{"formula": "trigonal Sr2Au3Al6", "sg": "#157", "case": "La_Sr defect, sublattice concentration 1/6", "xc": "PET-OMat-S (machine-learned potential)", "energy of substitution [eV]": -0.6}
{"formula": "orthorhombic TiMnO4", "sg": "#66", "xc": "r2SCAN+rVV10", "calculated largest eigenvalue gap in the neighborhood of the Fermi level [eV]": 1.590, "calculated E_LUMO − E_HOMO [eV]": 1.590}